r2SCAN predicts that Ba2ZrVS6 (space group Fm-3m) has an absorption cross section per particle volume (C_abs/V) for a small sphere immersed in water, 400 to 700 nm of 11 μm²/μm³ and an absorption cross section per particle volume (C_abs/V) for a small sphere immersed in water, 700 to 1350 nm of 5.3 μm²/μm³.